DFT results

trigonal SrZnO$_2$ (P3m1, No. 156) by r²SCAN → formation enthalpy -2.14 eV/atom
tetragonal ScNiC$_2$ (P4/nmm, No. 129) by r²SCAN → calculated energy gap 0.00 eV
orthorhombic TiNiB (Cmcm, No. 63) by r²SCAN, at 300 K with vibrations → mean atomic volume at room temperature (r²SCAN, lattice vibrations included) 10.51 Å³/atom
triclinic YZr$_5$O$_{12}$ (P1, No. 1) by r²SCAN with independent particles and HSE06's gap → spread in the absorption edge across light polarizations 0.07 eV, independent-particle electronic dielectric constant 4.77, photovoltaic efficiency limit for an absorber thickness of 30 nm 5.8 %, α at λ = 589 nm 0.00 per μm
tetragonal CoNiSi$_4$ (P4/mmm, No. 123) by r²SCAN → r2SCAN resistivity of a square wire of width 8 nm at room temperature, including any spin-orbit correction 23.4 μΩ-cm, Drude relaxation time at room temperature (r2SCAN, with any spin-orbit correction) 22.6 fs, phonon contribution to the resistivity at 77 K from Ziman's formula with the r2SCAN functional and any spin-orbit coupling (SOC) correction 0.50 μΩ-cm, Drude plasma frequency from r2SCAN, SOC-corrected where applicable 5.85 eV, (1/ρ)(dρ/dT) of the phonon-limited resistivity at room temperature in r2SCAN with any SOC correction 0.429 % per K, resistivity along the most resistive direction divided by that along the least resistive (r²SCAN, any spin-orbit correction included) 1.14
hexagonal PdIn (P6$_3$/mmc, No. 194) by r²SCAN+rVV10 → G-modulus 16 GPa, Young's modulus 47 GPa
trigonal Sc$_2$S (P-3m1, No. 164) by r²SCAN → average volume per atom 20.7 Å³/atom
gamma-FeO(OH) (Cmc21), (010) surface by r²SCAN+rVV10 → ionisation energy 5.21 eV
cubic PdSnS (P2$_1$3, No. 198), temperature: 300 by Boltzmann equation in r²SCAN+rVV10 → mean κ$_{lat}$ at room temperature obtained by solving the phonon Boltzmann equation with r2SCAN force constants 14.29 W/m·K, r2SCAN BTE phonon thermal conductivity κ$_{ph}$ in the direction of poorest heat conduction at room temperature 14.29 W/m·K, highest-to-lowest directional ratio of lattice thermal conductivity κ$_l$ at room temperature obtained by solving the BTE with r2SCAN force constants 1.00, ⟨Γ/ω⟩ (phonon BTE, r2SCAN, 300 K) 0.60 %, relative coherence contribution to the lattice thermal conductivity at room temperature (BTE, r2SCAN) 1.00 %
Dy2O3 (P-3m1) by HSE (remark: 4f levels left out) → calculated minimum direct band gap 5.95 eV; vs experimental value: Dy2O3 (Ia-3): band gap = 5.0 eV
tetragonal Ag$_2$MgGeTe$_4$ (I-42m, No. 121), temperature: 300 by r²SCAN → c-axis lattice thermal conductivity at room temperature from the Boltzmann transport equation with r2SCAN 0.84 W/m·K
cubic YZr$_3$N$_4$ (Pm-3m, No. 221) by r²SCAN → average volume per atom 12.6 Å³/atom